Calculated properties

Within r²SCAN, orthorhombic Al2La3 (#71) (on the lattice of La3In2) (remark: without LO-TO splitting) is found to have a top zone-centre optical mode of 260 cm⁻¹.

Within r²SCAN, orthorhombic Mg2BaSeS2 (#71) is found to have a V/N of 24.2 Å3/atom.

Within Stillinger-Weber (force field), rhombohedral Zn2CdS3 (#160) is found to have a V/N of 21.4 Å3/atom.

Within r²SCAN, tetragonal Al5PtCu4 (#123) (remark: without LO-TO splitting) is found to have a top zone-centre optical mode of 355 cm⁻¹.

tetragonal Zn2STe (#122) was studied in GGA-PBEsol, where its frequency of the lowest Γ-point optical mode (negative values denote imaginary frequencies) equals 65.85 cm⁻¹.

rhombohedral In4PSb3 (#160) was studied in HSE, where its electronic density of states near the Fermi level (within about 0.2 eV) equals 0.028 states/eV per atom, its polycrystalline shear modulus in the Voigt-Reuss-Hill approximation equals 24.84 GPa, its aggregate Young's modulus Y (VRH) equals 63.59 GPa, its c11 equals 84.60 GPa, its c12 equals 31.40 GPa and its c13 equals 26.94 GPa.

Within HSE, trigonal Nb6C2N (#149) is found to have a computed electronic band gap of 0.00 eV.

rhombohedral PtTa3Hf2 (#166) was studied in r²SCAN, where its electronic density of states near the Fermi level (within about 0.2 eV) equals 0.662 states/eV per atom.

Within GGA-PBEsol, Zn5Se3Te2 (Imm2) is found to have a heat of formation of -0.55 eV per atom.

Within rVV10, monoclinic Sb2BiPTe2Se4 (#8) is found to have a V/N of 29.9 Å3/atom.

Within GGA-PBEsol, tetragonal PbTaTi2 (#123) is found to have a c13 of 89.01 GPa, a c33 of 193.8 GPa, a c44 of 80.15 GPa, a Poisson's ratio (Voigt–Reuss–Hill average) of 0.294, a polycrystalline longitudinal sound velocity of 4.405 km/s and a polycrystalline shear wave velocity of 2.381 km/s.

Within GGA-PBEsol, ScVO4 (P2/c) (-1.6% uniaxial strain along [010]) is found to have a frequency of the lowest Γ-point optical mode (negative values denote imaginary frequencies) of 125.5 cm⁻¹, an average high-frequency dielectric constant of 6.769 and a static refractive index n(0) averaged over directions of 2.602.

orthorhombic InTiHf3 (#44) was studied in HSE (remark: without LO-TO splitting), where its top zone-centre optical mode equals 231 cm⁻¹.

Within HSE, trigonal AlGa2P2As (#164) is found to have a heat of formation of -0.13 eV per atom.

Within GGA-PBEsol, monoclinic ZnMg3SeTe3 (#8) is found to have a V/N of 30.1 Å3/atom.

monoclinic AlGa3SeTe5 (#8) was studied in vdW-DF2 (remark: doubtful: it includes the strain energy of another functional's geometry), where its heat of formation equals -0.36 eV per atom.